Task: estimate the SevenNet-0 (machine-learned potential) result for ZnNbF6 (P312).
Answer: bulk modulus 33 GPa

Task: estimate the GGA-PBEsol result for V5W3 (Cmmm).
Answer: bulk modulus 244 GPa